We ran rev-vdW-DF2 on O3 adsorbed on Ru(0001) precovered with trimethylenemethane at 2.0 per nm² (1.02 nm² cell, tmm: trimethylenemethane) (remark: this method missed its lab check on clean surfaces; an adsorbed state may be short-lived; it may split as it lands) and found that its adsorption energy E_ads (negative = bound) is -3.19 eV.

When Mo((CH3)3CN)2Cl2 adsorbed on Mo(110) precovered with 9.1 NH per nm² (in-plane cell area 1.75 nm²) is calculated with rev-vdW-DF2 (remark: this method missed its lab check on clean surfaces; the layer rearranges into a higher form than its reference, and a lower one may exist; the layer has a lower arrangement that the search missed), the adsorption energy E_ads (negative = bound) is -3.38 eV.

We ran optB88-vdW//rev-vdW-DF2 on H2O2 on EtCp-precovered Rh(111) (1.9 EtCp/nm²) (in-plane cell area 1.57 nm²) (remark: the same calculation in rev-vdW-DF2 missed its lab check on clean surfaces) and found that its adsorption energy E_ads (negative = bound) is -0.71 eV.